Simulation summary

According to DFT (PBEsol), Na-substituted perovskite KTaO₃ (6 Na on K sites per 8 formula units) (space group P42mc, single quasi-random configuration, relaxed stress-free cell) (remark: not checked against measurements) has a maximum optical phonon frequency at Γ (40-atom cell, LO–TO splitting neglected) of 941 cm^-1.